DFT results

monoclinic gallium sesquioxide, interstitial As atom, defects of charge +5 at 1 × 10²⁰ cm⁻³, no scattering by free electrons or holes
functional: PBEsol (partly with r2SCAN force constants) + T-matrix and Boltzmann transport
remark: the same calculation in r2SCAN missed its lab check on dopants that give free carriers; the defect's scattering is probably a little low
mean phonon-defect scattering rate τ⁻¹ at 1.5 THz from the force-constant perturbation V$_{K}$ alone: 30 ns⁻¹
mean phonon-defect scattering rate τ⁻¹ at 2 THz from the force-constant perturbation V$_{K}$ alone: 230 ns⁻¹
mean phonon-defect scattering rate τ⁻¹ at 3 THz from the force-constant perturbation V$_{K}$ alone: 210 ns⁻¹
mean phonon-defect scattering rate τ⁻¹ at 4 THz from the force-constant perturbation V$_{K}$ alone: 260 ns⁻¹
mean phonon-defect scattering rate τ⁻¹ at 6 THz from the force-constant perturbation V$_{K}$ alone: 330 ns⁻¹

N$_{2}$H$_{4}$* decomposition to 2 NH$_{2}$* on the acetylacetonate-covered Ir(111) surface (3.1 ligands/nm²), 1.61 nm² cell, acac: acetylacetonate
functional: harmonic transition-state theory on r2SCAN+rVV10//rev-vdW-DF2
remark: the same calculation in rev-vdW-DF2 missed its lab check on clean surfaces' barriers; the layer has a lower arrangement that the search missed; the search may have missed a lower arrangement of the layer; any barrier to entering the layer is left out
log₁₀ of the reaction probability per gas-surface collision at 300 °C, without blocking by the layer: 0.0